Simulation summary

tetragonal Pb4ZrHf3Mg8 (No. 139) | PET-MAD-S 1.6 (machine-learned potential) | aggregate shear-wave velocity V_S: 2.192 km s⁻¹ | elastic Debye temperature θ_D: 257.8 K
rhombohedral CoMn2Fe6 (No. 148) | MEAM (force field) | aggregate shear-wave velocity V_S: 3.128 km s⁻¹ | elastic Debye temperature θ_D: 457.3 K
orthorhombic Bi3La4Mg4SbO2 (No. 38) | MACE-MPA-0 (machine-learned potential) | aggregate shear-wave velocity V_S: 1.930 km s⁻¹ | elastic Debye temperature θ_D: 220.5 K
monoclinic Sc4Te3Se3 (No. 5) | SevenNet-l3i5+D3(BJ) (machine-learned potential) | aggregate shear-wave velocity V_S: 2.022 km s⁻¹ | elastic Debye temperature θ_D: 227.5 K